DFT results

L12 CrPd3 [Pm-3m, #221] by MACE-MPA-0 (machine-learned potential) -> volume 15.1 Å³ per atom
NiAs-type scandium monotelluride [P63/mmc, #194], +2.25% shear strain between [1-100] and [11-20] by MS2 (remark: doubtful) -> mean Fermi velocity 3.115 10⁵ m/s
CuAl5 [P-3m1] by rev-vdW-DF2 -> volume 15.5 Å³ per atom
Ag3SO4F [P-43m], -2.4% biaxial strain in the (001) plane by HSE06 -> volume 14.1 Å³ per atom